Simulation summary

According to r2SCAN with HSE06 band edges, interstitial O in Ca2Ge3O8 [C2/m] (in the growth that favours it most) has a formation energy with Fermi level at valence band top (charge +2) of 0.33 eV.
At the r²SCAN level, Ca2 Cr1 N3 [P-1] shows an electron polaron mass of 2.5 m_e and a hole polaron mass of 4.1 m_e.
At the r²SCAN level, Nb3 Pt1 Ta4 [P4/mmm] shows a field gradient Vzz (Ta) of 1.59 ×10²¹ V/m², a field gradient's asymmetry (Ta) of 0.19, a quadrupole coupling size (Ta) of 122 MHz, a highest NQR line (Ta) of 26.0 MHz, a field gradient Vzz (Pt) of 29.6 ×10²¹ V/m² and a field gradient's asymmetry (Pt) of 0.00.
According to r2SCAN with HSE06 band edges, an O self-interstitial in O8 Sn1 Sr6 [Fm-3m] (in the growth that favours it most) has a formation energy with Fermi level at valence band top (charge +2) of 0.83 eV and a formation energy with Fermi level at valence band top (charge +1) of 0.42 eV.